First-principles data

When a neutral oxygen interstitial (Oᵢ) in TaRuPt₂ (#123) (vs. pure elements, 32 atoms/cell) is calculated with r2SCAN meta-GGA, the defect formation enthalpy ΔHf is 0.6 eV.
When a neutral Ru vacancy in Zr2RuGa3 (P63/mmc) (36-atom cell, from the pure elements) is calculated with GGA-PBEsol, the defect formation enthalpy ΔHf is 2.4 eV.